{"compound": "TlCuUS4", "space_group": "P21/m", "method": "r²SCAN", "size of the spin moment per uranium atom with spin-orbit interaction included [Bohr magnetons]": 1.28, "net spin moment with SOC [μB per formula unit]": 1.16}
{"compound": "Fe4WNb", "space_group": "F-43m", "method": "r²SCAN", "size of the spin moment per tungsten atom with spin-orbit interaction included [Bohr magnetons]": 0.19, "size of the spin moment per iron atom with spin-orbit interaction included [Bohr magnetons]": 2.52, "net spin moment with SOC [μB per formula unit]": 9.73}
{"compound": "Ru3MnTa4", "space_group": "Pmmm", "method": "r²SCAN", "size of the spin moment per manganese atom with spin-orbit interaction included [Bohr magnetons]": 1.59}
{"compound": "URhNaS3", "space_group": "Cmcm", "method": "r²SCAN", "size of the spin moment per rhodium atom with spin-orbit interaction included [Bohr magnetons]": 0.20, "size of the spin moment per uranium atom with spin-orbit interaction included [Bohr magnetons]": 1.19}
{"compound": "CrCoI6", "space_group": "C2/c", "method": "r2SCAN+U+rVV10", "size of the spin moment per cobalt atom with spin-orbit interaction included [Bohr magnetons]": 2.55, "size of the spin moment per chromium atom with spin-orbit interaction included [Bohr magnetons]": 3.16, "net spin moment with SOC [μB per formula unit]": 5.46}
{"compound": "Sn2Mn", "space_group": "Fddd", "method": "r²SCAN", "size of the spin moment per manganese atom with spin-orbit interaction included [Bohr magnetons]": 3.47}
{"compound": "Pd5CoTe", "space_group": "P4/mmm", "method": "r²SCAN", "size of the spin moment per cobalt atom with spin-orbit interaction included [Bohr magnetons]": 2.45}
{"compound": "NiRbCsI4", "space_group": "P21/m", "method": "r2SCAN+U+rVV10", "size of the spin moment per nickel atom with spin-orbit interaction included [Bohr magnetons]": 1.57}
{"compound": "FeIr2Pt", "space_group": "P2/m", "method": "r²SCAN", "size of the spin moment per iron atom with spin-orbit interaction included [Bohr magnetons]": 3.33}
{"compound": "NiV2Te6", "space_group": "C2/m", "method": "r2SCAN+rVV10", "size of the spin moment per vanadium atom with spin-orbit interaction included [Bohr magnetons]": 0.83}
{"compound": "MoWSr2O6", "space_group": "P21/c", "method": "r2SCAN+U", "size of the spin moment per tungsten atom with spin-orbit interaction included [Bohr magnetons]": 0.40, "size of the spin moment per molybdenum atom with spin-orbit interaction included [Bohr magnetons]": 1.62}
{"compound": "Na3Mn4Te6", "space_group": "C2/m", "method": "r2SCAN+rVV10", "size of the spin moment per manganese atom with spin-orbit interaction included [Bohr magnetons]": 4.20}
{"compound": "UCrTl2S4", "space_group": "P2/m", "method": "r²SCAN", "size of the spin moment per chromium atom with spin-orbit interaction included [Bohr magnetons]": 3.28, "size of the spin moment per uranium atom with spin-orbit interaction included [Bohr magnetons]": 1.93, "net spin moment with SOC [μB per formula unit]": 5.85}
{"compound": "UBrF2", "space_group": "Cmcm", "method": "r2SCAN+U", "size of the spin moment per uranium atom with spin-orbit interaction included [Bohr magnetons]": 2.47, "net spin moment with SOC [μB per formula unit]": 2.90}
{"compound": "U3PaK2O12", "space_group": "R-3m", "method": "r²SCAN", "size of the spin moment per uranium atom with spin-orbit interaction included [Bohr magnetons]": 0.24, "net spin moment with SOC [μB per formula unit]": 0.82}
{"compound": "Co6Bi4O19", "space_group": "R3", "method": "r2SCAN+U", "size of the spin moment per cobalt atom with spin-orbit interaction included [Bohr magnetons]": 0.87, "net spin moment with SOC [μB per formula unit]": 8.00}
{"compound": "TaMnS4", "space_group": "Pmn21", "method": "r2SCAN+rVV10", "size of the spin moment per manganese atom with spin-orbit interaction included [Bohr magnetons]": 2.97, "net spin moment with SOC [μB per formula unit]": 2.95}
{"compound": "Sc2Ba2Sb2S", "space_group": "I4/mmm", "method": "r2SCAN+rVV10", "size of the spin moment per scandium atom with spin-orbit interaction included [Bohr magnetons]": 0.24, "net spin moment with SOC [μB per formula unit]": 1.33}
{"compound": "MnAu4Zn5", "space_group": "P4/mmm", "method": "r²SCAN", "size of the spin moment per manganese atom with spin-orbit interaction included [Bohr magnetons]": 3.96}
{"compound": "U3TiSb5", "space_group": "P63/mcm", "method": "r2SCAN+rVV10", "size of the spin moment per uranium atom with spin-orbit interaction included [Bohr magnetons]": 2.32, "size of the spin moment per titanium atom with spin-orbit interaction included [Bohr magnetons]": 0.30, "net spin moment with SOC [μB per formula unit]": 7.66}
{"compound": "RbU(BO3)2", "space_group": "R-3", "method": "r2SCAN+U", "size of the spin moment per uranium atom with spin-orbit interaction included [Bohr magnetons]": 0.83}
{"compound": "MnAg5Te6", "space_group": "C2/m", "method": "r2SCAN+rVV10", "size of the spin moment per manganese atom with spin-orbit interaction included [Bohr magnetons]": 4.01, "net spin moment with SOC [μB per formula unit]": 3.60}
{"compound": "PuAgKCl6", "space_group": "P-31c", "method": "r2SCAN+rVV10", "size of the spin moment per plutonium atom with spin-orbit interaction included [Bohr magnetons]": 3.68}
{"compound": "Pt6WMg", "space_group": "P4/mmm", "method": "r²SCAN", "size of the spin moment per tungsten atom with spin-orbit interaction included [Bohr magnetons]": 0.00}
{"compound": "LiPaTiSe4", "space_group": "Imma", "method": "r2SCAN+rVV10", "size of the spin moment per protactinium atom with spin-orbit interaction included [Bohr magnetons]": 0.51, "size of the spin moment per titanium atom with spin-orbit interaction included [Bohr magnetons]": 1.08, "net spin moment with SOC [μB per formula unit]": 1.93}
{"compound": "PaBi3Tl3S8", "space_group": "R-3m", "method": "r2SCAN+rVV10", "size of the spin moment per protactinium atom with spin-orbit interaction included [Bohr magnetons]": 0.62}
{"compound": "ScBa2Sb2", "space_group": "Ibam", "method": "r2SCAN+rVV10", "size of the spin moment per scandium atom with spin-orbit interaction included [Bohr magnetons]": 0.45}
{"compound": "GaPt14Mn", "space_group": "Amm2", "method": "r²SCAN", "size of the spin moment per manganese atom with spin-orbit interaction included [Bohr magnetons]": 4.01}
{"compound": "Hf6FeSn2", "space_group": "P-62m", "method": "r²SCAN", "size of the spin moment per iron atom with spin-orbit interaction included [Bohr magnetons]": 1.43, "net spin moment with SOC [μB per formula unit]": 1.15}
{"compound": "MnFr3H6", "space_group": "Fm-3m", "method": "r²SCAN", "size of the spin moment per manganese atom with spin-orbit interaction included [Bohr magnetons]": 3.00, "net spin moment with SOC [μB per formula unit]": 3.99}
{"compound": "NpScRb2Te4", "space_group": "P2/m", "method": "r2SCAN+rVV10", "size of the spin moment per neptunium atom with spin-orbit interaction included [Bohr magnetons]": 3.67}
{"compound": "Np2AcO8", "space_group": "C2/m", "method": "r²SCAN", "size of the spin moment per neptunium atom with spin-orbit interaction included [Bohr magnetons]": 0.38, "net spin moment with SOC [μB per formula unit]": 0.87}